Simulation summary

Q: What does r2SCAN meta-GGA give for a Sn-for-Si substitution (site 7 of 11) in monoclinic C3Si11 [Cm] (sublattice concentration 1/33)?
A: The density of states within about 0.4 eV of the Fermi energy is 0.136 states/eV per atom.

Task: estimate the r2SCAN meta-GGA result for a Ti-for-Hf substitution in cubic HfPd3 [Pm-3m] (sublattice concentration 1/8) (remark: doubtful: the run may have ended in a false, metastable or unconverged electronic or spin state).
Answer: substitution energy 0.8 eV

Task: estimate the MS0 result for Ba substituting for Ra in Ra2YOsO6 [Fm-3m] (1 in 8) (remark: not the ground state).
Answer: cell spin magnetic moment 12 μ_B and largest single-site spin moment (m_max) 2.071 μ_B

Task: estimate the DFT (PBEsol) result for a neutral Ge-on-Si antisite (site 7 of 7) in triclinic GeSi13 [P1] (42-atom supercell, Ge-rich conditions).
Answer: defect formation enthalpy ΔHf 0.0 eV

Q: What does r2SCAN meta-GGA give for an As-for-Te substitution (site 1 of 4) in monoclinic Cd5Hg3Se4Te4 [Pm] (sublattice concentration 1/8)?
A: The a is 7.366 angstrom, the cell length b is 4.410 angstrom, the c lattice constant is 15.60 angstrom, the average nearest-neighbor distance at the 4-coordinate dopant site is 2.601 angstrom and the volume change per atom is -1.601 %.

Q: What does optB88-vdW give for a Ta-for-Zn substitution in chalcopyrite zinc tin arsenide (sublattice concentration 1/8) (remark: doubtful: it includes the strain energy of another functional's geometry)?
A: The substitution energy is 2.0 eV.

Q: What does vdW-DF2 give for tetragonal CaSr5(101) surface [P4/mmm] (13.2 Å thick film)?
A: The density of states within about 0.2 eV of the Fermi energy is 1.280 states/eV per atom.

Q: What does optB88-vdW give for a neutral C-on-Si antisite in cubic CSc3Si [Pm-3m] (pure-element reservoirs, 35-atom supercell) (remark: doubtful: it includes the strain energy of another functional's geometry)?
A: The defect formation enthalpy ΔHf is 3.6 eV.

Q: What does r²SCAN+D3(BJ) give for a Zr-for-Ti substitution in tetragonal NbTi2Zn3 [P4/mmm] (sublattice concentration 1/8) (remark: doubtful: it includes the strain energy of another functional's geometry)?
A: The substitution energy is 0.1 eV.

Q: What does DFT (PBEsol) give for a neutral Pt monovacancy (next to 4 Mg and 8 Pt) in tetragonal BiMgPt6 [P4/mmm] (32 atoms/cell)?
A: The density of states within about 0.4 eV of the Fermi energy is 0.519 states/eV per atom.

Q: What does DFT-LDA give for a neutral Ni monovacancy (site 2 of 3) in rhombohedral Ni3PdSe6 [R3] (30 atoms/cell)?
A: The density of states within about 0.4 eV of the Fermi energy is 0.609 states/eV per atom.

Q: What does r2SCAN meta-GGA give for a neutral Pb vacancy (site 3 of 3) in Pb3SnS4 [P21/m] (32-atom cell)?
A: The cell spin magnetic moment is 0.000 μ_B and the largest single-site spin moment (m_max) is 0.000 μ_B.

Task: estimate the HSE06 hybrid DFT result for the (010) surface of Ag2ZnF5 [Cmcm] (10.8 Å film).
Answer: theoretical bandgap energy 0.0 eV

Task: estimate the HSE06 hybrid DFT result for a Cu-for-W substitution in D019 Ir3W (sublattice concentration 1/6).
Answer: substitution energy 1.3 eV

Task: estimate the r2SCAN meta-GGA result for a Si-for-Sn substitution (next to 1 Bi and 5 Sb) in orthorhombic BiSb4Sn5 [Fmmm] (sublattice concentration 1/15).
Answer: a 6.167 angstrom, cell length b 6.154 angstrom, c lattice constant 30.70 angstrom and volume change per atom -0.975 %

Q: What does HSE06 hybrid DFT give for tetragonal InLa2Pt2(100) surface [P4/mbm] (7.8 Å thick film) (remark: doubtful: it includes the strain energy of another functional's geometry)?
A: The E_surf is 1.2 J m-2.

Task: estimate the HSE06+D3 result for monoclinic HfS2Se2Ti [Pm].
Answer: theoretical Eg^dir 0.646 eV

Task: estimate the HSE06 hybrid DFT result for tetragonal Co2MoTi3(101) surface [P4/mmm] (8.6 Å thick film) (remark: doubtful: it includes the strain energy of another functional's geometry).
Answer: E_surf 2.7 J m-2

Task: estimate the r2SCAN meta-GGA result for La2TeS2 [Fddd].
Answer: formation energy -2.2 eV atom⁻¹

Q: What does r²SCAN+SOC give for a neutral Rh monovacancy in hexagonal GeLa2Rh3 [P63/mmc] (36 atoms/cell)?
A: The density of states within about 0.4 eV of the Fermi energy is 0.642 states/eV per atom.

Task: estimate the HSE06 hybrid DFT result for a neutral Al vacancy (site 3 of 6) in Ru3CuAl6 [Amm2] (30-atom cell, from the pure elements) (remark: doubtful: it includes the strain energy of another functional's geometry).
Answer: defect formation enthalpy ΔHf 2.6 eV

Task: estimate the DFT (PBEsol) result for the neutral Xe interstitial in rhombohedral Co3FeMgO8 [R-3m] (26 atoms/cell).
Answer: density of states within about 0.4 eV of the Fermi energy 0.524 states/eV per atom, spin polarization near EF -2.40 %, cell spin magnetic moment 5.319 μ_B and largest single-site spin moment (m_max) 3.280 μ_B

Task: estimate the DFT (PBEsol) result for RhCo5Ni4 [P1].
Answer: density of states within about 0.4 eV of the Fermi energy 1.225 states/eV per atom, spin polarization near EF -50.27 % and largest single-site spin moment (m_max) 1.737 μ_B

Task: estimate the r2SCAN meta-GGA result for neutral interstitial Ge in orthorhombic Ge2La5Sb [Fmmm] (pure-element reservoirs, 32-atom supercell).
Answer: defect formation enthalpy ΔHf -0.3 eV